Crystal & Symmetry & Case & Method & Remark & Result \\
\hline
Na$_2$Mn$_3$Cl$_8$ & R-3m & Se at the Cl position (3-fold site), sublattice concentration 1/16 & DFT-r2SCAN & - & a-axis lattice constant 7.375 Å; lattice parameter c 19.68 Å; ⟨d⟩ from the doped site to its 3 NNs 2.540 Å; change in cell volume per atom -0.439 % \\
CaPtIn5 & P4/mmm & - & DFT-r2SCAN & - & average DOS within approximately ±0.4 eV of the Fermi level 0.320 states/eV per atom \\
Ti6PdSb & Pm-3 & - & DFT-r2SCAN & - & volume 17 Å³ per atom \\
ordered YTe$_{0.5}$Se$_{0.5}$(11-20) slab & P6$_3$/mmc & 6.1 Å slab & DFT-r2SCAN & - & calculated E$_{gap}$ 0.0 eV \\
Mg4Ta3TiN8 & R-3m & - & MS1 & - & average DOS within approximately ±0.4 eV of the Fermi level 0.259 states/eV per atom \\
Zr$_5$TiC$_6$(1 0 0) slab & C2/m & 20.8 Å slab & DFT-HSE06 & - & calculated E$_{gap}$ 0.0 eV \\
Ti$_3$In$_2$ & - & (10-11) thin film, roughly 8 Å in thickness, a {411} face of the cubic parent, outermost indium substituted with thallium & DFT (LDA) & - & E$_{vac}$ − E$_F$ 4.4 eV \\
K$_2$YBiS$_4$ & P2/m & neutral Y antisite on the Bi site, pure-element reservoirs, 32-atom supercell & DFT-HSE06 & doubtful: it includes the strain energy of another functional's geometry & formation energy E$_f$ -5.1 eV \\
Pt$_7$Al & Fm-3m & neutral Pt-site vacancy (next to 12 Pt), 32-atom simulation cell, Al-rich chemical potentials & PET-MAD-S 1.6 (machine-learned potential) & - & formation energy E$_f$ 0.8 eV \\
HfSn$_2$Se$_6$ & R-3 & - & HSE06+D3 & - & a-axis lattice constant 6.587 Å; lattice parameter c 19.24 Å; ρ 6.131 g/cm³; average nearest-neighbor distance 2.692 Å; average interlayer spacing 6.413 Å \\
Ag2CdSiS4 & Pmn21 & Sb substituting for Si, 1 in 4 & r2SCAN+rVV10 & - & substitution energy 2.7 eV \\
TiRuIrAl & - & (110) film, about 11 Å thick & DFT-PBEsol & - & a-axis lattice constant 4.268 Å; cell length b 6.037 Å; average nearest-neighbor distance 2.557 Å; thickness d from the bottommost to the topmost atom 8.785 Å \\
γ2-Mn$_5$Al$_8$ & R3m & Pd at the Mn position (next to 6 Al and 6 Mn), sublattice concentration 1/10 & optB88-vdW & - & average DOS within approximately ±0.4 eV of the Fermi level 0.743 states/eV per atom; spin polarisation near the Fermi level -15.01 %; net spin magnetisation per cell 19.63 μ_B; largest local spin magnetic moment μ$_{spin}$ 2.718 μ_B \\
Ga4AlN3P2 & C2 & (100) surface, 7.7 Å film & DFT-HSE06 & doubtful: the cells may differ in a second way, such as a distortion that only some of them made, so their differences needn't come from the stated change & calculated E$_{gap}$ 1.5 eV \\
ZrTaCoSi$_2$ & I-4m2 & Fe at the Co position, sublattice concentration 1/5 & DFT-r2SCAN & doubtful & substitution energy 0.1 eV \\
Sn3Ge4S3Te4 & Cm & - & r2SCAN+rVV10 & - & calculated widest gap in the density of states around E$_F$ 0.299 eV; calculated E$_{LUMO}$ − E$_{HOMO}$ 0.299 eV \\